First-principles data

reaction Ir(EtCp)(cod)* → Ir(EtCp)* + cod* on Ir(211) precovered with 7.7 CO per nm², 1.82 nm² cell, cod: 1,5-cyclooctadiene
functional: harmonic transition-state theory on RPBE//rev-vdW-DF2
remark: the path may rise further; only an estimate, as no saddle converged; may be too fast, as any rise to the separated fragments isn't counted; the reactant is unbound in this method, so this means little
base-10 logarithm of the forward reaction rate constant in s⁻¹ at 200 °C: -35.9
base-10 logarithm of the forward reaction rate constant in s⁻¹ at 300 °C: -27.2
base-10 logarithm of the forward reaction rate constant in s⁻¹ at 400 °C: -21.1

the gas-phase protolysis SnCl2 + CH3SH → Sn(CH3S)Cl + HCl
functional: transition-state theory with Eckart tunneling on PW6B95-D3(BJ)//ωB97X-D3(BJ)
remark: the same calculation in ωB97M-V missed its lab check on rates
log₁₀ of the second-order rate constant (cm³ molecule⁻¹ s⁻¹) in the infinite-pressure limit at 100 °C: -16.2
log₁₀ of the second-order rate constant (cm³ molecule⁻¹ s⁻¹) in the infinite-pressure limit at 200 °C: -15.8
log₁₀ of the second-order rate constant (cm³ molecule⁻¹ s⁻¹) in the infinite-pressure limit at 300 °C: -15.5
log₁₀ of the second-order rate constant (cm³ molecule⁻¹ s⁻¹) in the infinite-pressure limit at 400 °C: -15.3

Ge(110) with a single hydrogen atom chemisorbed on each first-layer germanium atom, etch step (*Ge)(*GeH)GeF2 + HF(g) + HF(g) → (*Ge)GeF3 + *GeH2 + HF(g) (HF breaking the Ge-Ge chain bond, with a second HF as the proton's relay; once the site has reacted with 1 HF), in-plane cell area of 1.36 nm²
functional: HSE06-D3(BJ)//r²SCAN+rVV10 with a ωB97M-V cluster correction
remark: not checked against measurements; a better way to the gas may need less
energy required to desorb the volatile reaction product: 0.35 eV

amorphous In-Ga-O with In:Ga = 1:1, Ga atom (bonded to 4 O at 1.86 to 1.89 Å) (the higher in coupling of 2 such), sample 5, generated by quenching, no defect introduced
functional: r²SCAN
remark: such values missed their lab check; a learned potential made the glass
⁷¹Ga C_Q: -11.0 MHz
EFG tensor asymmetry: 0.88

tetragonal Ti2CN (space group I41/amd), vanadium diffusing interstitially, ordered alloy
functional: PBEsol on r²SCAN geometries
remark: not checked against measurements
migration energy along [100]: 0.72 eV
E_m (3D): 1.01 eV
highest saddle-point energy along the V diffusion path relative to bulk V: 7.98 eV

OH adsorbate on Si-terminated CoSi2(111) bearing 9.9 N atoms nm⁻², A = 1.12 nm²
functional: rev-vdW-DF2
remark: the surface itself rearranges; the layer rearranges into a higher form than its reference, and a lower one may exist; may include a further rebuilding of the surface
d_min(O–Si), adsorbate O to surface Si: 1.62 Å
O–H bond length in the adsorbate: 0.98 Å

orthorhombic TiSi (space group Pnma), (001) cleavage, FeB-type, b < c < a, cut at an interlayer spacing of 1.28 Å, symmetric Ti termination
functional: PBEsol on rescaled r²SCAN geometries
remark: not checked against measurements
work of cleavage into two relaxed (1×1) surfaces: 4.34 J m-2
unrelaxed cleavage energy (total for both faces): 4.72 J m-2
maximum traction under rigid separation (estimated at the r2SCAN peak-traction opening): 33.7 GPa

amorphous In-Ga-O with In:Ga = 2:1, In atom (bonded to 5 O; to 6 O without the defect; 2.50 Å from the defect) at interstitial H (charge -1; as a hydroxyl; nearest metals In at 2.4 Å, In at 2.5 Å, In at 2.5 Å, In at 2.9 Å and Ga at 3.2 Å)
functional: r²SCAN
remark: not checked against measurements; a learned potential made the glass; it may ionize in a larger cell; metals trap two of the electrons, and in HSE06 such forms are almost never as stable as charge +1; includes a lasting rearrangement of the glass; without the cell's charged background, about 0.2 eV higher per unit of positive charge; with the core hole its sign may differ
initial-state contribution to the In 1s binding energy shift from the average over In atoms in the defect-free film: 0.40 eV
defect-induced initial-state shift in the In 1s binding energy of the same atom: 0.29 eV

Si2H6* dissociating to SiH3SiH2* + H* on Co/Si-terminated CoSi(100) at 2.6 acac/nm², 1.56 nm² cell, acac: acetylacetonate
functional: harmonic transition-state theory on RPBE//rev-vdW-DF2
log10 k_b (s⁻¹ per site, unit coverages) at 300 °C: 8.8
common logarithm of the reaction probability per surface collision from the gas phase at 300 °C, layer blocking not included: -7.9

amorphous Ga-Zn-O with Ga:Zn = 5:1, O atom (of those within 4 Å) whose 1s level changes most at an O vacancy holding two H (charge 0)
functional: HSE06 ΔSCF on r²SCAN geometries
remark: not checked against measurements; a learned potential made the glass; some sites include a lasting rearrangement of the glass
average O 1s chemical shift from the mean oxygen binding energy in the defect-free film (8 sites): 0.10 eV
minimum ΔE_B(O 1s) over 8 sites, referenced to the mean for O in the defect-free film: -0.64 eV
highest of 8 site-resolved oxygen 1s binding-energy shifts, with the oxygen mean in the defect-free film taken as zero: 1.08 eV
1σ scatter in ΔE_B(O 1s) over 8 sites: 0.58 eV

bilayer of SnSSe (S-Sn-Se from the bottom) on SnSSe (Se-Sn-S from the bottom) midway between AcB CbA and AcB AcB stacking, site letters run upward through the stack, cations lowercase and anions uppercase
functional: HSE06-D3(BJ) on r²SCAN+rVV10 geometries
remark: not checked against measurements; sensitive to the layer spacing, which this method didn't relax
energy above the AcB CbA stacking: 15.67 meV per unit cell

TiO2 in the anatase structure with 1 interstitial Sc accompanying 3 Sc-for-Ti substitution per 12 formula units, stress-free P1 structure, lowest-energy arrangement identified, parent anatase axes, a ≤ b
functional: r²SCAN+rVV10
remark: this method missed its lab check; the cell is polar, so this may be a frozen ferroelectric's response
fraction of the c-axis ionic permittivity due to the soft mode: 0.11